{"formula": "a-Ga0.8Y0.2O1.5/4H-SiC insulator-semiconductor interface", "xc": "dielectric-dependent PBE0", "remark": "a learned potential made the glass", "calculated E_g,ins [eV]": 4.906}
{"formula": "cadmium (0001) bonded to rock salt-type tantalum nitride (110)", "xc": "r2SCAN+rVV10", "interlayer distance at the interface [Å]": 2.47}
{"formula": "monolayer PtTe2 on HfN(100)", "xc": "r2SCAN+rVV10", "remark": "the sheet didn't stay whole", "W_ad (unrelaxed) [J/m^2]": 1.563, "equilibrium interlayer distance d_eq [Å]": 2.904, "contact work function [eV]": 2.309, "change in vacuum level upon adsorption of the 2D material [eV]": 2.203}
{"formula": "ML gallium(II) sulfide supported on rhodium (111)", "xc": "r2SCAN+rVV10", "W_ad (unrelaxed) [J/m^2]": 1.234, "equilibrium interlayer distance d_eq [Å]": 2.188, "contact work function [eV]": 5.216, "change in vacuum level upon adsorption of the 2D material [eV]": -0.685}
{"formula": "P6422 TaSi2(10-10) on Pmn21 Cu2HgSiS4(110)", "xc": "r2SCAN+rVV10", "remark": "this method failed a lab check: work of separation", "work of separation (WoS) [J/m^2]": 1.53}
{"formula": "vanadium aluminum carbide (0001) (P63/mmc) contact on Si2CN4 (100) (Aea2)", "xc": "r2SCAN+rVV10 with HSE06 band edges", "remark": "this method failed a lab check: a barrier's change between two metals on one substrate", "Schottky barrier to the conduction band [eV]": 2.64, "Schottky barrier to the valence band [eV]": 3.13}
{"formula": "tantalum ditelluride (20-1) (C2/m)/lanthanum indate (110) (Pnma)", "xc": "r2SCAN+rVV10", "smallest cross-interface atomic separation [Å]": 2.08, "interface dipole barrier [eV]": 0.62}
{"formula": "iridium (001) bonded to disilicon dinitride oxide (010)", "xc": "r2SCAN+rVV10 with HSE06 band edges", "Schottky barrier to the conduction band [eV]": 4.33}